## Ge3Te4 [R-3m]
r2SCAN+rVV10 results
remark: without scattering by electrons; metallic, and in good metals electrons carry most of the heat; the lattice part leaves out scattering by electrons, so may be too high
Wiedemann–Franz estimate of the electron thermal conductivity in r2SCAN at 300 K: 10.00 W/(m·K)
lattice thermal conductivity along [001] at 300 K obtained by solving the BTE with r2SCAN force constants: 0.56 W/(m·K)
highest directional κL at 300 K (r2SCAN+vdW): 2.4 W/(m·K)

## ZrTe4 [P4/mcc]
Boltzmann equation in r2SCAN results
remark: without scattering by electrons; metallic, and in good metals electrons carry most of the heat; the lattice part leaves out scattering by electrons, so may be too high
Wiedemann–Franz estimate of the electron thermal conductivity in r2SCAN at 300 K: 8.10 W/(m·K)
max/min LTC anisotropy at 300 K (DFT-r2SCAN + BTE): 1.62
κ_lat along the lowest-conductivity axis (T = 300 K, BTE, r²SCAN): 3.28 W/(m·K)
Tr(κL)/3 (r2SCAN, T = 300 K): 3.96 W/(m·K)

## Hf2AlN MAX phase [P6_3/mmc]
HSE results
remark: without scattering by electrons; metallic, and in good metals electrons carry most of the heat; the lattice part leaves out scattering by electrons, so may be too high
Wiedemann–Franz estimate of the electron thermal conductivity in r2SCAN at 300 K: 40.00 W/(m·K)
phonon thermal conductivity along a at 300 K from the BTE with HSE06 force constants: 32.90 W/(m·K)
κL along b at 300 K (BTE, HSE06): 32.90 W/(m·K)
κL,c (300 K, BTE, HSE06): 16.67 W/(m·K)
isotropic average of κl at 300 K in the absence of isotopic disorder (HSE06 Boltzmann transport calculation): 28.87 W/(m·K)
κL along the highest-κL direction (BTE, HSE06, 300 K): 32.90 W/(m·K)